First-principles data

Tl2Ga2Se3Te (R3m) (biaxially strained by +2.4% in the (0001) plane) was studied in BEEF-vdW, where its energy relative to the unstrained cell equals 6.390 meV/atom and its mean in-plane stress, positive in tension equals 1.278 GPa.

Co2NiSi3P6 (C2) (+1.2% biaxial strain in the (010) plane) was studied in DFT-HSE06, where its energy relative to the unstrained cell equals 2.225 meV/atom and its mean in-plane stress, positive in tension equals 1.867 GPa.